Compound	Case	Theory	Remark	Result
short-circuited asymmetric capacitor of tetragonal PbTiO3 (001) (P4mm) on SrRuO3(001) with SrO termination, topped by Al(001)	17 cation planes thick, ending in TiO2, cubic perovskite SrRuO3 and fcc Al strained to fit the film, abrupt single-domain model, polarized away from the top interface, reached by spontaneous reversal from the opposite polarity, planes counted from the interface that the polarization points away from	r2SCAN+rVV10	not checked against measurements; an electrode reconstructed	Bader charge averaged over the cations in cation plane 7 2.28 e; Bader charge averaged over the cations in cation plane 8 1.42 e; Bader charge averaged over the cations in cation plane 9 2.28 e; Bader charge averaged over the cations in cation plane 10 1.43 e; Bader charge averaged over the cations in cation plane 11 2.28 e; Bader charge averaged over the cations in cation plane 12 1.43 e
short-circuited TiN(111)/HfO2(001)/TiN(111) capacitor with a polar Pca2_1 film and Ti-terminated electrodes	10 cation planes thick, rocksalt TiN coherently strained to the film, sharp interfaces, no domain walls, polarization with respect to cubic fluorite, plane number increasing across the film in the polarization direction	r2SCAN+rVV10	not checked against measurements	Bader charge averaged over the cations in cation plane 7 2.66 e; Bader charge averaged over the cations in cation plane 8 2.65 e; Bader charge averaged over the cations in cation plane 9 2.64 e; Bader charge averaged over the cations in cation plane 10 1.89 e